We ran r2SCAN+rVV10 on a short-circuited capacitor of tetragonal P4mm PbZr$_{0.5}$Ti$_{0.5}$O$_3$(001) with O-terminated RuO$_2$(101) electrodes (11 cation planes thick, ending in (Zr,Ti)O2, ordered alloy, rutile RuO2 strained to fit the film, abrupt single-domain model, at the interface that the polarization points away from) (remark: not checked against measurements; the electrode is strained by up to 5.5%; an electrode reconstructed; the film reconstructed here) and found that its number of contacts from film Zr to electrode Ru, normalized by interface area is 9.4 per nm², its minimum Zr(film)–Ru(electrode) interatomic distance d$_{min}$ is 3.15 Å and its average contact length d$_{avg}$ from zirconium in the film to ruthenium in the electrode is 3.44 Å.